HSEsol predicts that YPdGa2Al4 (P4/mmm) has a N(E) within ~0.4 eV of EF of 0.169 states/eV per atom. r2SCAN gives a neutral vacancy on the Na sublattice (V(Na)) (3-fold site) in triclinic H1 Mg1 Na3 O8 P2 (P-1, no. 2) (45-atom supercell) a net spin magnetic moment per cell of 1 μ_B and a largest local spin magnetic moment μ_spin of 0.097 μ_B. HSE06 gives a (100)-oriented surface of tetragonal Au1 Br4 Cl2 Cs2 Cu1 (I4/mmm, no. 139) (thickness t = 7.5 Å) an E_vac − E_CBM of 4.7 eV. PBEsol gives the (001) surface of Co5Pt6Ni (Immm) (11.3 Å film) a workfunction of 5.3 eV. PET-OMat-S (machine-learned potential) predicts that SnGe4STe2Se2 (Pm) has an isotropic shear modulus μ (Hill approximation) of 14.46 GPa, an isotropic Young's modulus in the Voigt–Reuss–Hill (VRH) scheme of 33.52 GPa, a maximum phonon frequency at Γ (simulation cell) of 238.8 cm-1, a Hill-averaged Poisson ratio of 0.159, a polycrystalline longitudinal elastic wave velocity vl of 2.597 km/s and a transverse sound velocity vt of the polycrystalline aggregate of 1.654 km/s. HISS predicts that a neutral Se interstitial (Se(i)) in rhombohedral Cd5 S6 Se1 Zn2 (R3m, no. 160) (42-atom supercell) has a calculated largest energy gap near the Fermi level of 1.611 eV and a calculated occupied-unoccupied gap of 1.611 eV. HSE06 gives SrSO2 (Aea2) (remark: doubtful: it includes the strain energy of another functional's geometry) an E_mix (ref. SrS3 and SrO3, both Aea2) of -619.9 meV per atom. PET-OMat-S (machine-learned potential) gives a neutral Ni vacancy (next to 8 Al and 4 Ni) in TiPtNi3Al5 (P1) (30-atom cell, from the pure elements) a formation energy of 1.2 eV.